crystal; system; method; remark; result
H-terminated Si(110) (one H per surface Si atom); etch step (*Si)(*SiH)2SiF + HF(g) → (*SiH)2SiF2 + *SiH (HF breaking the Si-Si back bond), A_cell = 1.25 nm²; r²SCAN+rVV10; this method missed its lab check on barriers; "activation barrier (from the adsorbed state) 1.75 eV; transition-state energy (relative to the separated reactants) 1.45 eV; reverse barrier 2.45 eV"
amorphous WO3 with 4.1 OH per nm² (a model of tungsten's native oxide); "reaction [C4H12NSi]H* + Hf(NMe2)4 → [C4H12NSi]Hf(NMe2)3* + HNMe2 (Hf(NMe2)4 = tetrakis(dimethylamido)hafnium) at a full inhibitor layer of bis(dimethylamino)dimethylsilane (bound by SiMe2(NMe2)2 + 2 H* → SiC4H13N* + C2H7N; 2.0 per nm²), 1.46 nm² cell"; optB88-vdW//r²SCAN+rVV10; "not checked against measurements; a structure isn't fully relaxed; from a constrained structure, not a true saddle; one patch of a glass that a learned potential made; the reference layer relaxed to a lower form"; activation barrier (from the adsorbed state) 1.34 eV
amorphous SiO2 surface bearing 4.1 OH per square nanometre; etch step (*O)2SiF(OH) + HF(g) + H2O(g) → (*O)SiF2(OH) + *OH + H2O(g) (HF breaking the Si-O back bond, with H2O as the proton's relay), initial Si site coordination: 1 F at 1.59 Å + 3 O at 1.59/1.61/1.63 Å, A_cell = 1.45 nm²; r²SCAN+rVV10; "this method missed its lab check on barriers; one patch of a glass that a learned potential made; one site of one small amorphous model; the reference surface relaxed to a lower form; the surface is metastable, as it has a lower form"; "activation barrier (from an intermediate) 0.45 eV; transition-state energy (relative to the separated reactants) -0.96 eV; reverse barrier (from an intermediate) 0.35 eV"
HfO2(001) (monoclinic phase, bare surface); etch step CH2F2(g) → CH2F (on 1 Hf and 1 O) + F (on 2 Hf) (CH2F2 breaking its C-F bond), 1.06 nm² slab cell; rev-vdW-DF2//r²SCAN+rVV10; "not checked against measurements; the surface is metastable, as it has a lower form"; "activation barrier (from the adsorbed state) 0.98 eV; transition-state energy (relative to the separated reactants) 0.37 eV; reverse barrier 3.42 eV"
hydroxylated α-Al2O3(0001) surface (15.3 bridging OH nm⁻²); reaction O-H* + AlH3(NEtMe2) → O-AlH2(NEtMe2)* + H2 (first ligand exchange), in-plane supercell area 1.37 nm²; rev-vdW-DF2//r²SCAN+rVV10; r2SCAN+rVV10 missed its lab check on barriers; "activation barrier (from the adsorbed state) 0.64 eV; transition-state energy (relative to the separated reactants) -0.40 eV; reverse barrier (from the adsorbed products) 0.91 eV"
Si0.5Ge0.5(100), with OH on each dimer's Si and H on its Ge, on alternate sides of the row; reaction O-H* + MoO2Cl2 → O-MoO2Cl* + HCl (first ligand exchange), in-plane supercell area 1.22 nm²; HSE06-D3(BJ)//r²SCAN+rVV10 with a CCSD(T) cluster correction; "r2SCAN+rVV10 missed its lab check on barriers; one random arrangement of the alloy"; "activation barrier (from the adsorbed state) 0.74 eV; reverse barrier (from the adsorbed products) 0.75 eV; overall barrier (largest rise from any state to a later one, desorption included) 0.74 eV"
β-Si3N4(0001) with a mixed termination of 6.0 NH and 6.0 Cl per nm²; etch step (*N)2(*NH)SiCl + HF(g) + NH3(g) → (*N)2(*NH)SiF + HCl(g) + NH3(g) (HF replacing Cl, with NH3 as the proton's relay), A_cell = 1.50 nm²; rev-vdW-DF2//r²SCAN+rVV10; "r2SCAN+rVV10 missed its lab check on barriers; a higher saddle may lie on the way; the saddle covers only a later part of the step"; "activation barrier (from the adsorbed state) 0.88 eV; transition-state energy (relative to the separated reactants) -0.05 eV; overall barrier (largest rise from any state to a later one, desorption included) 0.92 eV"
amorphous ZrSiO4; reaction Zr-O + H2O → Zr-OH + H-O of one molecule with one Zr-O bond, at the bond with the lowest transition state found; PBE0-D3(BJ) on r²SCAN+rVV10 geometries; "barely checked against measurements; a learned potential made the glass; probably about 0.2 eV too low, to judge by coupled cluster on molecules; the search is unsure in glasses with a metal; the attacked bond doesn't fully break"; activation barrier (from the molecule's lowest state beside the bond) 0.46 eV
native copper oxide modeled as Cu2O(100) with 5.6 bridging OH nm⁻²; reaction O-H* + RuCpEt(CO)2 → O-Ru(C5H5)(CO)2* + C2H6 (RuCpEt(CO)2 = dicarbonyl(cyclopentadienyl)(ethyl)ruthenium), in-plane cell area 1.43 nm²; rev-vdW-DF2//r²SCAN+rVV10; r2SCAN+rVV10 missed its lab check on barriers; "activation barrier (from the adsorbed state) 1.69 eV; transition-state energy (relative to the separated reactants) 1.04 eV"
Ge(001)-(2×1)-H surface; "reaction GaCl3(g) + H* → GaCl2* + HCl(g) (exchange with a surface group; the two bonds swap partners) at a surface Ge atom, in-plane supercell area 2.56 nm²"; RPBE//r²SCAN+rVV10; "not checked against measurements; a lower path may exist"; "activation barrier (from the adsorbed state) 1.01 eV; transition-state energy (relative to the separated reactants) 1.13 eV; reverse barrier (from the adsorbed products) 0.75 eV; overall barrier (largest rise from any state to a later one, desorption included) 1.13 eV"
clean (100) surface of TiN; "reaction [C5HF6O2]* + MoCl5 → Cl* + [C5HF6O2]MoCl4* at a full inhibitor layer of hexafluoroacetylacetone (enol) (bound by Hhfac → C5HO2F6* + ½ H2; 2.8 per nm²), in-plane cell area 1.78 nm²"; optB88-vdW//r²SCAN+rVV10; "not checked against measurements; from a constrained structure, not a true saddle; the adsorbed precursor is ionized, so this holds only at about one per cell"; activation barrier (from the adsorbed state) 3.56 eV